Simulation summary

gas-phase reaction AlEt3(PMe3) → AlEt3 + PMe3 by a collision-limit estimate on r2SCAN-D4//PBE0-D3(BJ) (remark: not checked against measurements) => log10 of an upper bound on the high-pressure rate constant in s⁻¹ (200 °C) 7.9, log10 of an upper bound on the high-pressure rate constant in s⁻¹ (300 °C) 9.8, log10 of an upper bound on the high-pressure rate constant in s⁻¹ (400 °C) 11.1
Zr4Al3 (space group P6/mmm), Al on Zr's site, site of multiplicity 2 and symmetry 6mm by DFT-r2SCAN => relaxation volume (112-site supercell) -6.0 Å³, Bader charge of the antisite Al atom -0.34 e
breaking of the Ge-Si bond in a cluster model of SiGe, GeH₂(OH)-SiH₃, on reaction with F⁻ in the aqueous phase, 1 M etchant, 3 more waters treated explicitly, associative channel by PBE0-D3(BJ)/SMD//B3LYP-D4 (remark: this method missed its lab check; the change with temperature is unreliable; ωB97M-V's barriers for Ge and SiGe are far above those from measured etch rates) => log10 of the Eyring rate per bond in s⁻¹ (80 °C, 1 mol/L of etchant) -9.0
H_i near the a-HfO₂/a-In₂O₃ interface, host a-HfO₂, depth from interface 2: 0.5 Å, bonded neighbors: 1 O at q = +1, 2 In at q = -1, Fermi level: VBM of a-In₂O₃, reservoir: H₂ molecules by HISS (remark: one site in one model; its depth differs with its charge; not checked against measurements) => formation energy (charge +1) -3.43 eV, formation energy (charge -1) 4.57 eV
monoclinic HfO₂ (space group P2₁/c), Mn at the Hf position (MnHf), charge +1, spin 2, about C1 symmetry, nucleus: Mn with 6 O at 1.84 to 2.07 Å, part of the defect and with the most spin by PBEsol on HSE06 geometries (remark: not checked against measurements; the ground state is unsure) => quadrupole coupling eQVzz/h of ⁵⁵Mn 9.66 MHz
cleavage of the HCS–H bond in gas-phase H₂CS by r2SCAN-D4//ωB97X-D3(BJ) (remark: not checked against measurements) => bond dissociation energy at 0 K 3.73 eV
CaPd₂P₂ (space group I4/mmm) by DFT-PBEsol (remark: not checked against measurements) => squared Drude plasma energy (along a) 20.0 eV², squared Drude plasma energy (along c) 37.5 eV²
β-Si₃N₄(0001) with NH₂ at 6.0 × 10¹⁴ cm⁻² and NH at 6.0 × 10¹⁴ cm⁻², reaction N-H* + SiH3(NMe2) → N-SiH3* + HNMe2 (first ligand exchange), calculated in a cell of 1.50 square nanometers by rev-vdW-DF2//r2SCAN+rVV10 (remark: not checked against measurements) => adsorption energy before reaction (negative if bound) -0.35 eV, reaction energy (from the separated reactants to the separated products) -0.29 eV, reaction energy (from the separated reactants to the adsorbed products, before desorption) -0.52 eV, desorption energy of the gaseous product 0.23 eV
the gas-phase reaction [Sb(OH)3]2 → 2 Sb(OH)3 by a collision-limit estimate on CCSD(T)//PBE0-D3(BJ) (remark: not checked against measurements) => log10 of an upper bound on the high-pressure rate constant in s⁻¹ (200 °C) 12.9
Ge(100)-(2×1):H with one H bonded to each Ge of every dimer, band of the Hf-N stretch of N bonded to two C and Hf (mixed with the rock of CH3 bonded to C; the higher in wavenumber of 2 such; one mode per cell) at the reacting site after the step Ge-H* + Hf(NEtMe)4 → Ge-Hf(NEtMe)3* + HNEtMe, cell covering 1.3 square nanometres by r2SCAN+rVV10 (remark: the product may have lower forms) => harmonic wavenumber 581 cm-1, harmonic wavenumber with D in place of H 503 cm-1
substrate-free Hf₀.₅Zr₀.₅O₂ film 6 cation layers thick, cut parallel to the (110) plane of the tetragonal P42/nmc crystal, indexed on a 3.6 × 3.6 × 5.2 Å cell, Hf and Zr in alternate planes, in-plane lattice relaxed, with areas as cut, bare by r2SCAN+rVV10 (remark: not checked against measurements) => spacing between cation layers 1 and 2 (counted from the surface, mean of both faces) 2.617 Å, spacing between cation layers 2 and 3 (counted from the surface, mean of both faces) 2.572 Å, spacing between cation layers 3 and 4 (counted from the surface, mean of both faces) 2.561 Å
the gas-phase dissociative ionization e⁻ + C3H6 → allyl + H⁺ + 2 e⁻, parent molecule: propene, allyl: allyl radical by B2GP-PLYP-D3(BJ)//ωB97X-D3(BJ) (remark: this method's mean absolute error is over its lab check's limit) => thermochemical threshold energy at 0 K 17.22 eV